Simulation summary

When the reaction Ru(EtCp)2* → Ru(EtCp)* + (EtCp)* on Ru(10-11) is calculated with harmonic transition-state theory on rev-vdW-DF2 (remark: this method missed its lab check on barriers; the saddle is mainly another motion than the bond's breaking), the base-10 logarithm of the forward reaction rate constant in s⁻¹ at 200 °C is -0.6, the base-10 logarithm of the forward reaction rate constant in s⁻¹ at 300 °C is 1.8, the base-10 logarithm of the forward reaction rate constant in s⁻¹ at 400 °C is 3.6, the log10 kb (s⁻¹ per site, unit coverages) at 300 °C is -24.6 and the common logarithm of the reaction probability per molecule striking the surface from the gas at 300 °C is -1.0.
When CHC* → CH* + C* on O/Mo(110) (O precoverage = 6.2 nm⁻²) (slab area 1.12 × 10⁻¹⁴ cm² per cell) is calculated with harmonic transition-state theory on RPBE//rev-vdW-DF2, the base-10 logarithm of the forward reaction rate constant in s⁻¹ at 200 °C is -1.2, the base-10 logarithm of the forward reaction rate constant in s⁻¹ at 300 °C is 1.4 and the base-10 logarithm of the forward reaction rate constant in s⁻¹ at 400 °C is 3.1.